[SCAN] orthorhombic Cu₂CoSe₃ (No. 59): density of states within about 0.4 eV of the Fermi energy = 0.490 states/eV per atom
[vdW-DF-C09] trigonal Pt₉LiAg₂ (No. 164): density of states within about 0.4 eV of the Fermi energy = 0.802 states/eV per atom